Calculated properties

We ran r²SCAN on NiTi2Hf (space group #123) and found that its reflectance (λ = 450 nm) is 47 %, its reflectance (λ = 550 nm) is 54 %, its reflectance (λ = 633 nm) is 62 % and its reflectance (λ = 650 nm) is 63 %.
We ran r²SCAN on AlNiCa (space group #57) and found that its reflectance (λ = 450 nm) is 51 %, its reflectance (λ = 550 nm) is 55 %, its reflectance (λ = 633 nm) is 58 % and its reflectance (λ = 650 nm) is 58 %.
We ran r²SCAN on In2Mg (space group #12) and found that its reflectance (λ = 450 nm) is 90 %, its reflectance (λ = 550 nm) is 90 %, its reflectance (λ = 633 nm) is 90 % and its reflectance (λ = 650 nm) is 90 %.
When AlIr4La2Si3 (space group #115) is calculated with r²SCAN, the reflectance (λ = 450 nm) is 44 %, the reflectance (λ = 550 nm) is 45 %, the reflectance (λ = 633 nm) is 50 % and the reflectance (λ = 650 nm) is 52 %.
We ran r²SCAN on Mg3Y2 (space group #123) and found that its reflectance (λ = 450 nm) is 58 %, its reflectance (λ = 550 nm) is 59 %, its reflectance (λ = 633 nm) is 62 % and its reflectance (λ = 650 nm) is 63 %.
We ran r²SCAN on Pb2Pt (space group #140) and found that its reflectance (λ = 450 nm) is 59 %, its reflectance (λ = 550 nm) is 63 %, its reflectance (λ = 633 nm) is 66 % and its reflectance (λ = 650 nm) is 67 %.
When Al5CuZr2 (space group #55) is calculated with r²SCAN, the reflectance (λ = 450 nm) is 52 %, the reflectance (λ = 550 nm) is 52 %, the reflectance (λ = 633 nm) is 49 % and the reflectance (λ = 650 nm) is 49 %.
We ran r²SCAN on NiCeSi (space group #109) and found that its reflectance (λ = 450 nm) is 47 %, its reflectance (λ = 550 nm) is 57 %, its reflectance (λ = 633 nm) is 60 % and its reflectance (λ = 650 nm) is 59 %.
When Ca4PdAg3 (space group Pmm2) is calculated with r²SCAN, the reflectance (λ = 450 nm) is 59 %, the reflectance (λ = 550 nm) is 65 %, the reflectance (λ = 633 nm) is 68 % and the reflectance (λ = 650 nm) is 68 %.
We ran r²SCAN on MnZnCu2S4 (space group #121) and found that its reflectance (λ = 450 nm) is 22 %, its reflectance (λ = 550 nm) is 12 %, its reflectance (λ = 633 nm) is 4 % and its reflectance (λ = 650 nm) is 3 %.
We ran r²SCAN on PtLa2Sr (space group #166) and found that its reflectance (λ = 450 nm) is 46 %, its reflectance (λ = 550 nm) is 56 %, its reflectance (λ = 633 nm) is 59 % and its reflectance (λ = 650 nm) is 60 %.
When Ni2PtGe4 (space group R-3m) is calculated with r²SCAN, the reflectance (λ = 450 nm) is 57 %, the reflectance (λ = 550 nm) is 51 %, the reflectance (λ = 633 nm) is 52 % and the reflectance (λ = 650 nm) is 53 %.
We ran r²SCAN on In2CuSbO6 (space group #146) and found that its reflectance (λ = 450 nm) is 12 %, its reflectance (λ = 550 nm) is 11 %, its reflectance (λ = 633 nm) is 11 % and its reflectance (λ = 650 nm) is 11 %.
When Zn4Mg3Ca2 (space group #12) is calculated with r²SCAN, the reflectance (λ = 450 nm) is 68 %, the reflectance (λ = 550 nm) is 75 %, the reflectance (λ = 633 nm) is 78 % and the reflectance (λ = 650 nm) is 78 %.
When Pt4La3Si4 (space group #71) is calculated with r²SCAN, the reflectance (λ = 450 nm) is 36 %, the reflectance (λ = 550 nm) is 38 %, the reflectance (λ = 633 nm) is 47 % and the reflectance (λ = 650 nm) is 48 %.
When Rh4Ni5 (space group #139) is calculated with r²SCAN, the reflectance (λ = 450 nm) is 69 %, the reflectance (λ = 550 nm) is 72 %, the reflectance (λ = 633 nm) is 71 % and the reflectance (λ = 650 nm) is 71 %.
We ran r²SCAN on LaIrIn (space group Pnma) and found that its reflectance (λ = 450 nm) is 50 %, its reflectance (λ = 550 nm) is 53 %, its reflectance (λ = 633 nm) is 50 % and its reflectance (λ = 650 nm) is 50 %.
When ZnPd7Sb2As2 (space group #139) is calculated with r²SCAN, the reflectance (λ = 450 nm) is 61 %, the reflectance (λ = 550 nm) is 65 %, the reflectance (λ = 633 nm) is 68 % and the reflectance (λ = 650 nm) is 69 %.
We ran r2SCAN+rVV10 on PdY2Te (space group #160) and found that its reflectance (λ = 450 nm) is 32 %, its reflectance (λ = 550 nm) is 22 %, its reflectance (λ = 633 nm) is 43 % and its reflectance (λ = 650 nm) is 46 %.
We ran r²SCAN on RhNiFeMo (space group #119) and found that its reflectance (λ = 450 nm) is 64 %, its reflectance (λ = 550 nm) is 61 %, its reflectance (λ = 633 nm) is 62 % and its reflectance (λ = 650 nm) is 63 %.
When HfPdPtGa (space group F-43m) is calculated with r²SCAN, the reflectance (λ = 450 nm) is 40 %, the reflectance (λ = 550 nm) is 38 %, the reflectance (λ = 633 nm) is 47 % and the reflectance (λ = 650 nm) is 52 %.
When Al2CrTa3C2 (space group #156) is calculated with r²SCAN, the reflectance (λ = 450 nm) is 43 %, the reflectance (λ = 550 nm) is 47 %, the reflectance (λ = 633 nm) is 51 % and the reflectance (λ = 650 nm) is 52 %.
When MgNi3B2 (space group P6422) is calculated with r²SCAN, the reflectance (λ = 450 nm) is 43 %, the reflectance (λ = 550 nm) is 51 %, the reflectance (λ = 633 nm) is 58 % and the reflectance (λ = 650 nm) is 58 %.
We ran r2SCAN+rVV10 on As2Te (space group P-3m1) and found that its reflectance (λ = 450 nm) is 77 %, its reflectance (λ = 550 nm) is 71 %, its reflectance (λ = 633 nm) is 70 % and its reflectance (λ = 650 nm) is 70 %.
We ran r²SCAN on Sn2Rh4YLa (space group #187) and found that its reflectance (λ = 450 nm) is 49 %, its reflectance (λ = 550 nm) is 56 %, its reflectance (λ = 633 nm) is 57 % and its reflectance (λ = 650 nm) is 58 %.
When Ta3Hf3N (space group #227) is calculated with r²SCAN, the reflectance (λ = 450 nm) is 52 %, the reflectance (λ = 550 nm) is 49 %, the reflectance (λ = 633 nm) is 52 % and the reflectance (λ = 650 nm) is 52 %.
When AuPtSc2 (space group #123) is calculated with r²SCAN, the reflectance (λ = 450 nm) is 17 %, the reflectance (λ = 550 nm) is 38 %, the reflectance (λ = 633 nm) is 57 % and the reflectance (λ = 650 nm) is 60 %.
When Sn2InSr (space group #123) is calculated with r²SCAN, the reflectance (λ = 450 nm) is 68 %, the reflectance (λ = 550 nm) is 73 %, the reflectance (λ = 633 nm) is 68 % and the reflectance (λ = 650 nm) is 68 %.
When ScZrNi2 (space group Amm2) is calculated with r²SCAN, the reflectance (λ = 450 nm) is 53 %, the reflectance (λ = 550 nm) is 55 %, the reflectance (λ = 633 nm) is 57 % and the reflectance (λ = 650 nm) is 57 %.
We ran r²SCAN on Au3SrGe (space group #129) and found that its reflectance (λ = 450 nm) is 53 %, its reflectance (λ = 550 nm) is 60 %, its reflectance (λ = 633 nm) is 61 % and its reflectance (λ = 650 nm) is 61 %.
We ran r²SCAN on Zn2Cu5Mg (space group #71) and found that its reflectance (λ = 450 nm) is 62 %, its reflectance (λ = 550 nm) is 75 %, its reflectance (λ = 633 nm) is 79 % and its reflectance (λ = 650 nm) is 80 %.
We ran r²SCAN on Ir2NiSc (space group #123) and found that its reflectance (λ = 450 nm) is 58 %, its reflectance (λ = 550 nm) is 63 %, its reflectance (λ = 633 nm) is 64 % and its reflectance (λ = 650 nm) is 64 %.